Computed values

| Compound | Case | Functional | Remark | Result |
|---|---|---|---|---|
| unsupported 12-cation-layer ZrO2 (100) slab cleaved from the antipolar Pbca phase | 10.1 x 5.3 x 5.1 Å reference cell for hkl, uncovered surfaces | r2SCAN+rVV10 | not checked against measurements; the k-mesh can miss a band edge | ionisation energy (mean of both faces) 7.38 eV; electron affinity (mean of both faces) 3.34 eV; computed band gap (counting any surface states) 4.04 eV |
| a free-standing (001) film of 3 cation layers cut from tetragonal (P42/nmc) HfO2 | indexed on a 3.6 × 3.6 × 5.2 Å cell, bare, held to its symmetry | one-shot HSE06 on r2SCAN+rVV10 orbitals and geometries | this method missed its lab check; keeps its phase only while its symmetry is held; the k-mesh can miss a band edge | ionisation energy (from the bulk band edge, mean of both faces) 8.79 eV |
| unsupported 4-cation-layer Hf0.5Zr0.5O2 (010) slab cleaved from the monoclinic P21/c phase | plane-by-plane Hf/Zr ordering, uncovered surfaces | one-shot HSE06 on r2SCAN+rVV10 orbitals and geometries | not checked against measurements; the film left that phase as it relaxed, and what it became depends on the search; the k-mesh can miss a band edge | ionisation energy (mean of both faces) 9.14 eV; electron affinity (mean of both faces) 3.54 eV; computed band gap (counting any surface states) 5.60 eV |